HSE06 on r2SCAN geometries predicts that hexagonal ZnO (P63mc) with Mo substituting for 6.25% of the Zn atoms (2.6×10²¹ cm⁻³) (periodic array of neutral dopants, at the undoped r2SCAN lattice, no spin-orbit coupling) (remark: not checked against measurements; its carriers are neither clearly free nor bound) has a calculated mean energy of the majority-spin Mo d level in the gap (above the valence band edge) of 1.55 eV, a calculated bottom of the majority-spin Mo d level in the gap (above the valence band edge) of 1.47 eV, a calculated top of the majority-spin Mo d level in the gap (above the valence band edge) of 1.64 eV, a filling of the majority-spin Mo d level in the gap of 100 % and a share on Mo of the majority-spin Mo d level in the gap of 74 %.
HSE06 on r2SCAN geometries gives β-Ga2O3 (space group C2/m) doped with 3.2×10²¹ cm⁻³ Mo (8.33% substitution on the Ga sublattice) (periodic array of neutral dopants, site beside 6 O, at the undoped r2SCAN lattice, no spin-orbit coupling) (remark: not checked against measurements) a calculated mean energy of the majority-spin Mo d level in the gap (above the valence band edge) of 2.62 eV, a calculated bottom of the majority-spin Mo d level in the gap (above the valence band edge) of 2.23 eV, a calculated top of the majority-spin Mo d level in the gap (above the valence band edge) of 2.83 eV, a filling of the majority-spin Mo d level in the gap of 100 % and a share on Mo of the majority-spin Mo d level in the gap of 79 %.